Calculated properties

crystal, space group, system, method, remark, result
BaSn2Zn(001) surface, "Cmcm, orthorhombic", 9.5 Å film, HSE12s, -, electron work function 3.57 eV
Al3Fe2Pt, "P4/mmm, tetragonal", -, r2SCAN meta-GGA, -, electronic DOS in a window of about ±0.2 eV centered on the Fermi energy 0.672 states/eV per atom; spin polarization around the Fermi energy -42.43 %; largest single-site spin moment (m_max) 0.195 μB
Ga6Al2NP7, Cm, "neutral Al interstitial, 48-atom cell", DFT-LDA, doubtful, net spin magnetic moment per cell 0.000 μB; largest single-site spin moment (m_max) 0.000 μB
HfO11Sr4Ti3, "Pm, monoclinic", -, r2SCAN meta-GGA, -, mean Ti–neighbor distance (5 nearest neighbors) 1.959 angstrom; mean Hf–neighbor distance (5 nearest neighbors) 2.060 angstrom
Co2Pt2Ni3, R3m, -, EAM (force field), -, shear modulus (VRH average) 58.27 GPa; Young's modulus (Voigt–Reuss–Hill average) 158.1 GPa; elastic modulus C11 282.9 GPa; elastic modulus C12 150.5 GPa; elastic modulus C13 126.2 GPa; elastic modulus C33 283.8 GPa
Ni2W, "P6/mmm, hexagonal", "neutral tungsten vacancy (V_W), 36-atom cell", r2SCAN meta-GGA, -, electronic DOS in a window of about ±0.4 eV centered on the Fermi energy 1.070 states/eV per atom
As2In5P3(11-20) surface, "R-3m, rhombohedral", 7.8 Å film, r2SCAN meta-GGA, -, electron work function 4.86 eV
HfInIr(10-10) surface, "P-62m, hexagonal", 22.1 Å film, HSEsol, -, electronic DOS in a window of about ±0.2 eV centered on the Fermi energy 0.186 states/eV per atom
LaN2OTa(010) surface, "P2_1/m, monoclinic", 3.9 Å film, TM, doubtful: it includes the strain energy of another functional's geometry, γ_surf 0.96 J/m²
FeNi2(001) surface, "Cmcm, orthorhombic", 8.7 Å film, r2SCAN meta-GGA, -, electron work function 4.71 eV
La3SSe2, "P-3m1, trigonal", -, SCAN, -, electronic DOS in a window of about ±0.4 eV centered on the Fermi energy 0.575 states/eV per atom
Au4Cu, "C2/m, monoclinic", "neutral copper vacancy (V_Cu), 30-atom cell, Au-rich", HSE06 hybrid DFT, doubtful: it includes the strain energy of another functional's geometry, formation enthalpy 0.63 eV
Al6PtRh5, "C2/m, monoclinic", "lead at the aluminum position (Pb_Al) (next to 6 Al, 2 Pt and 6 Rh), 1 in 18", BEEF-vdW, -, electronic DOS in a window of about ±0.4 eV centered on the Fermi energy 0.325 states/eV per atom
CGe5Si4, "Cm, monoclinic", "neutral silicon vacancy (V_Si) (site 3 of 4), 30-atom cell", GFN1-xTB (tight binding), -, electronic DOS in a window of about ±0.4 eV centered on the Fermi energy 0.401 states/eV per atom
C5GeSi4Sn2, "P2, monoclinic", "neutral interstitial silicon (Si_i), 24-atom cell, from the pure elements", MACE-MPA-0 (machine-learned potential), -, formation enthalpy 2.86 eV
Ba6FO5(010) surface, "C2/m, monoclinic", 5.8 Å film, SevenNet-0 (machine-learned potential), -, γ_surf 0.93 J/m²
In2BiTe, R-3m, "neutral In vacancy, 28-atom cell", r2SCAN meta-GGA, doubtful, electronic DOS in a window of about ±0.4 eV centered on the Fermi energy 0.451 states/eV per atom
Ni2SbSn, -, "(010) slab, about 10 Å thick (on the ordered crystal's own axes), with Au for the outermost Sn", HISS, -, electronic DOS in a window of about ±0.2 eV centered on the Fermi energy 0.437 states/eV per atom
Cl3GeNa, "R3c, rhombohedral", "neutral chlorine vacancy (V_Cl), 30-atom cell", r²SCAN50, doubtful, computed widest gap in the density of states around EF 4.665 eV
Pt2Se3Te, "P2/m, monoclinic", -, optB86b-vdW, -, electronic DOS in a window of about ±0.4 eV centered on the Fermi energy 0.308 states/eV per atom
Al6CoFeRu4, "Amm2, orthorhombic", -, DFT (PBEsol), not the ground state, ΔEf -0.59 eV per atom
Cu2LuSi2, "I4/mmm, tetragonal", "neutral copper-on-silicon antisite defect (Cu_Si), 25-atom cell, from the pure elements", r²SCAN+D3(BJ)-ATM, -, formation enthalpy 1.14 eV
NbSeSI2, P-1, "sheet, 1 layer", SevenNet-l3i5 (machine-learned potential), doubtful: it includes the strain energy of another functional's geometry, ΔEf -0.67 eV per atom
lanthanum sesquiselenide, "P2_1/m, monoclinic", "neutral selenium vacancy (V_Se) (4-fold site), 30-atom cell, Se-rich", DFT (PBEsol), -, formation enthalpy 2.61 eV